DFT results

| formula | space group | case | functional | result |
|---|---|---|---|---|
| tetragonal GaAl2Sb3 | I-4m2 | - | DFT-PBEsol | hole effective mass (harmonic mean over directions) 0.121 m_0; Voigt–Reuss–Hill shear modulus 29.59 GPa; VRH Young's modulus 74.90 GPa; C11 98.06 GPa; C12 22.14 GPa |
| rhombohedral LaAlO3 | R-3c | +3% biaxial strain in the (0001) plane | DFT (LDA) | hole effective mass (harmonic mean over directions) 1.016 m_0; E(ε) − E(0) 24.96 meV per atom; ⟨σ∥⟩ (tension positive) 12.44 GPa |